1. Hf5Ge3 in P63/mcm, point defect Sb_Ge, substituted fraction x = 1/12: PET-MAD-S 1.6 (machine-learned potential) substitutional energy 0.56 eV
2. Zn2AuBaSi in I4mm, point defect In_Zn, substituted fraction x = 1/10: MS-PBEl (remark: doubtful: it includes the strain energy of another functional's geometry) substitutional energy -0.06 eV
3. La2RhSi3 in P6/mmm, Al substituting for Si, 1 in 12: MACE-MPA-0 (machine-learned potential) substitutional energy 0.68 eV
4. MoW2O8 in Amm2, Nb substituting for W (7-fold site), 1 in 6: HSE06 substitutional energy -2.65 eV